Calculated properties

Crystal & Symmetry & Case & Theory & Remark & Result \\
\hline
LaCoRhSn2 & P4/nmm & - & r2SCAN + SOC & - & orbital moments (spins along [1 −1 0], Co) 0.104 μB \\
Au2BaPd & #166 & - & DFT-r2SCAN & - & field gradient Vzz (Au) 31.8 ×10²¹ V/m²; field gradient's asymmetry (Au) 0.00; quadrupole coupling size (Au) 420 MHz; highest NQR line (Au) 210 MHz \\
ordered Hf0.5Zr0.5FeIrAl & #115 & 193Ir nuclear gamma resonance (NGR) spectrum & DFT-r2SCAN & - & quadrupole splitting (Ir) -0.15 mm/s; field gradient Vzz (Ir) -0.85 ×10²¹ V/m²; field gradient's asymmetry (Ir) 0.81 \\
YBiSe3 & R3m & - & r2SCAN+rVV10 & - & rms displacement along one axis at 0 K (Y) 0.041 Å; rms displacement along one axis at 0 K (Bi) 0.037 Å; rms displacement along one axis at 0 K (Se) 0.044 Å \\
C13H10N4 & #9 & - & r2SCAN+rVV10 shifted to the HSE06 gap & - & refractive index at 589 nm 3.33 \\
rhombohedral Pt2Te3(0001) on cubic Si(111) & - & - & r2SCAN+rVV10 & - & interface dipole -0.02 eV \\
rhodium trifluoride & #167 & H interstitial (H_i) & r2SCAN with HSE06 band edges & - & transition level above valence band (0/-1) 2.65 eV; transition level below conduction band (0/-1) 0.49 eV \\
cubic CsPbCl3(100)/tetragonal CaHI(001) heterostructure & - & - & r2SCAN+rVV10 with HSE06 band edges & this method missed its lab check & conduction offset (film less substrate) -0.95 eV \\
CrRh & Pmma & - & r2SCAN + SOC & - & orbital moments (spins along [0.82 0 1], Cr) 0.005 μB; orbital moments (spins along [1 0 −0.72], Cr) 0.001 μB \\
fergusonite yttrium niobate & - & Nb-site vacancy (V_Nb) & r2SCAN with HSE06 band edges & - & transition level above valence band (+3/+2) 0.64 eV \\
Fe4NiPd3 & C2/m & - & r2SCAN + SOC & - & orbital moments (spins along [0 0 1], Ni) 0.070 μB \\
CoIrTa & #194 & - & r2SCAN + SOC & - & magnetic anisotropy constant 1.79 MJ/m³; magnetic anisotropy energy 0.46 meV per magnetic atom \\
HgLi4Mg2Tl & #115 & - & DFT-r2SCAN & - & quadrupole coupling size (Hg) 4.79 MHz; highest NQR line (Hg) 2.39 MHz \\
KEuIrH6 & F-43m & at 300 K & DFT-r2SCAN & - & lattice thermal conductivity 6.1 W/(m K); isotopically pure lattice thermal conductivity 6.2 W/(m K); lattice thermal conductivity in 100 nm grains 3.7 W/(m K); lattice thermal diffusivity 3.8 mm²/s; heat capacity weighted anharmonic linewidth percent of frequency 1.7 \\
CaCoPt2Si2 & #65 & - & DFT-r2SCAN & - & field gradient's asymmetry (Co) 0.19 \\
ordered CuAlTe0.5Se1.5 & #5 & - & DFT-r2SCAN & - & refractive indices for light polarised (at θ = 64° from z and φ = 180° from x) 2.725; refractive indices for light polarised (at θ = 26° from z and φ = 0° from x) 2.728 \\
Cs2Hg2SnI4 & I4/mmm & - & r2SCAN+rVV10 & - & field gradient Vzz (Hg) -13.6 ×10²¹ V/m²; field gradient's asymmetry (Hg) 0.00 \\
GdMg & #123 & - & DFT-r2SCAN & - & lowest plasmon 10.98 eV; width of hyperbolic range 0.00 eV \\
aluminum tantalate & #109 & Ta-site vacancy (V_Ta), in the growth that favours it most & r2SCAN with HSE06 band edges & - & formation energy with Fermi level at valence band top (charge +3) 6.88 eV \\
CoScZn2 & #63 & - & r2SCAN + SOC & - & magnetic anisotropy constant 0.015 MJ/m³; magnetic anisotropy energy 0.0057 meV per magnetic atom \\
O3Rb3Ru & #63 & - & r2SCAN + SOC & - & magnetic anisotropy constant 0.0050 MJ/m³; magnetic anisotropy energy 0.0049 meV per magnetic atom \\
BaO17Si5Y4 & #11 & Y-on-Ba antisite defect (Y_Ba), in the growth that favours it most & r2SCAN with HSE06 band edges & - & formation energy with Fermi level in mid gap 0.23 eV \\
CaCu3Ir4O12 & #204 & - & DFT-r2SCAN & - & Curie temperature 68 K \\
SrAuCd & Pnma & 197Au Mössbauer spectrum & DFT-r2SCAN & - & quadrupole splitting (Au) 2.39 mm/s; field gradient Vzz (Au) 20.5 ×10²¹ V/m²; field gradient's asymmetry (Au) 0.79 \\
antimony arsenide & #160 & - & rVV10 & - & formation energy -0.01 eV per atom \\
C10H10N4O2 & #2 & - & r2SCAN+rVV10 shifted to the HSE06 gap & - & Abbe number 8.2 \\
Mg2HfNi9 & R-3m & - & r2SCAN + SOC & - & magnetic anisotropy constant -0.41 MJ/m³; magnetic anisotropy energy -0.042 meV per magnetic atom \\
BiPtTi & #166 & - & r2SCAN+rVV10 & - & field gradient Vzz (Pt) 32.4 ×10²¹ V/m²; field gradient's asymmetry (Pt) 0.00 \\
CoCrSe4 & #10 & - & r2SCAN + SOC & - & magnetic anisotropy constant 0.061 MJ/m³; magnetic anisotropy energy 0.043 meV per magnetic atom \\
amorphous Nb2O5 & - & Co incorporated on the Nb site (Co_Nb) & DFT-HSE06 & this method failed its lab check; a learned potential made the glass; the carrier often lies away from the defect & standard deviation over sites of the transition level above valence band (-3/-4) 0.29 eV \\
O6RhTeZn & #163 & - & DFT-r2SCAN & - & spin wave stiffness 343 meV Å²; exchange stiffness 1.4 pJ/m \\
AlBa2InSe5 & #36 & - & r2SCAN+rVV10 & - & rms displacement along one axis at 298 K (Ba) 0.114 Å; rms displacement along one axis at 298 K (In) 0.125 Å; rms displacement along one axis at 298 K (Al) 0.110 Å; rms displacement along one axis at 298 K (Se) 0.117 Å \\